the surface reaction SiH₂I₂* → SiH₂I* + I* on the silicon-terminated (111) face of C54-phase TiSi₂ at an initial CH₃ coverage of 10.3 per nm² (periodic surface cell of 1.36 square nanometres) was studied in optB88-vdW//rev-vdW-DF2 (remark: the same calculation in rev-vdW-DF2 missed its lab check on clean surfaces' barriers; the layer has a lower arrangement that the search missed; the surface itself rearranges; counts from the reactant's rearranged layer; may include a further rebuilding of the surface; the barrier may be too low, as DFT didn't follow the whole path), where its saddle-point energy with respect to the gaseous reactant equals 1.14 eV.

Within rev-vdW-DF2, Si2Cl6 adsorbed on Si-terminated CoSi2(111) precovered with 0.7 iPr-dad per nm² (1.49 nm² cell, iPr-dad: 1,4-diisopropyl-1,4-diazabutadiene) (remark: this method missed its lab check on clean surfaces; the clean surface's cell may differ in width) is found to have an adsorption energy difference from the bare surface (positive if weaker) of -0.21 eV.

A V_N-P_Si pair in beta-Si₃N₄ (nitrogen site having 3 silicon neighbours, mean distance 1.74 Å, excess of spin-up over spin-down worth 0 μB at charge -2 and 1 μB at charge -3) was studied in DD-r2SCAN (remark: a lower electronic state was found; it has rearranged away from the named sites; other motions may carry the capture; such barriers missed their lab check, and real ones can be far lower), where its non-radiative hole-capture barrier by Marcus theory, starting from charge state -3 equals 1.37 eV.

Within r2SCAN + Boltzmann transport with a constant relaxation time, monoclinic VP₂ [C2/m] (r²SCAN geometry, b < c < a setting) (remark: this method missed its lab check on Hall coefficients for a constant mean free path; a component's sign depends on the scattering that is assumed) is found to have an orientationally averaged weak-field ordinary Hall coefficient at 295 K of -52.7 ×10⁻¹⁰ m³/C.